Simulation summary

## PdPtI4 (P-1)
optB86b-vdW results
crystal density: 6.86 g/cm³